Calculated properties

ωB97X-D3(BJ) run on gas-phase abstraction Rh(acac)(cod) + CH3 → Rh(CH3C(O)CHC(CH2)O)(cod) + CH4, acac: acetylacetonate, cod: 1,5-cyclooctadiene finished: activation entropy at 298 K and 1 bar relative to the separated reactants on the doublet surface = -132.0 J/(mol K), zero-point energy correction to the activation enthalpy from separated reactants (doublet pathway) = -2.6 kJ mol⁻¹
r2SCAN on HSE06 geometries run on zincblende AsGa (F4̄3m, #216), Te–vacancy complex (Te_As–V_Ga), charge -1, spin 1/2, about Cs symmetry, nucleus: As with 4 Ga at 2.45 to 2.48 Å, 4.06 Å from the atom with the most spin, mean of 2 alike (remark: sensitive to the k-mesh; the isotropic part lacks core polarization; in a test radical the isotropic part was over 25% off the all-electron value) finished: isotropic part of the ⁷⁵As hyperfine interaction = 24.9 MHz, ⁷⁵As anisotropic hyperfine constant b (A∥ = a + 2b) = 18.8 MHz
rev-vdW-DF2 run on bare rutile TiO2(110), ordered monolayer of the phosphonic acid C11H26NO3P (R-PO(OH)2 → RPO3H* + H*, R = 11-aminoundecyl, H* on a surface anion), 5.23 molecules per nm², 2 per cell (remark: this kind of calculation missed its lab check; sensitive to the slab's thickness; not every molecule is bonded to the surface; protons moved, so the layer isn't quite the equation's product) finished: monolayer thickness d between the uppermost atoms of the uncoated substrate and of the molecules, neglecting H = 16.5 Å
rev-vdW-DF2 run on bare Ta(110), ordered monolayer of the thiol C18H38S (R-SH → RS* + ½ H2, R = octadecyl), 3.72 molecules per nm², 2 per cell (remark: this kind of calculation missed its lab check; such tilts were far too large) finished: mean θ_tilt (tail axis to surface normal) = 49.5 deg
LAK with a full core hole on r2SCAN geometries run on amorphous In-Ga-Zn oxide (In:Ga:Zn = 2:1:3), O atom (neighbours Ga at 1.93 Å (which has 4 O), Zn at 1.97 Å (4 O), Ga at 2.01 Å (5 O), Zn at 2.19 Å (5 O)), defect-free, quenched sample 2, 1 eV broadening, energy scale calibrated to ZnO's measured peak (remark: such values missed their lab check; a learned potential made the glass) finished: O K-edge absorption onset at a cross section of 0.25 Mb = 532.74 eV, center of mass of the O K-edge XAS spectrum between 528 and 548 eV = 538.58 eV, 1st peak energy in O K-XANES (of 2 peaks) = 534.8 eV, energy of the 2nd of 2 maxima in the oxygen K-edge X-ray absorption spectrum = 539.5 eV
DFT-r2SCAN run on a-In–Ga–Zn–O with cation ratio In:Ga:Zn = 5:1:6, O atom (bonded to 2 In and 1 Zn; to 2 In and 2 Zn without the defect; 2.23 Å from the defect) at an O vacancy holding two H (charge +2; as one H on metal and a hydroxyl; the missing O was bonded to 1 In and 2 Zn; nearest metals Zn at 1.9 Å, Zn at 2.0 Å, In at 2.2 Å, Zn at 2.7 Å and Zn at 3.1 Å) (remark: not checked against measurements; a learned potential made the glass; without the cell's charged background, about 0.2 eV higher per unit of positive charge; with the core hole its sign may differ) finished: O 1s binding energy shift in the initial-state approximation, relative to the O mean in the pristine film = -0.31 eV, ΔEB(O 1s, initial state) with respect to the same site in the defect-free cell = -0.10 eV
HSE06 on r2SCAN geometries run on a-In–Ga–Zn–O with cation ratio In:Ga:Zn = 3:1:1, O atom (bonded to 3 In; to 3 In and 1 Ga without the defect; 2.88 Å from the defect) at an O vacancy holding two H (charge +2; as one H on metal and a hydroxyl; the missing O was bonded to 4 In; nearest metals In at 2.1 Å, In at 2.5 Å, In at 2.6 Å, In at 3.1 Å and In at 3.7 Å) (remark: such values missed their lab check; a learned potential made the glass) finished: C_Q(¹⁷O) = 5.18 MHz
LAK on r2SCAN geometries run on amorphous In-Ga-Zn oxide (In:Ga:Zn = 1:3:6), Zn atom (bonded to 4 O; 3.71 Å from the defect) at an O vacancy (charge +2; the missing O was bonded to 1 Ga and 3 Zn; nearest metals Zn at 2.3 Å, Zn at 2.5 Å, Zn at 2.6 Å, Ga at 2.8 Å and Zn at 3.2 Å) (remark: such values missed their lab check; a learned potential made the glass; includes a lasting rearrangement of the glass) finished: ⁶⁷Zn quadrupole coupling C_Q (eQV_zz/h) = -17.5 MHz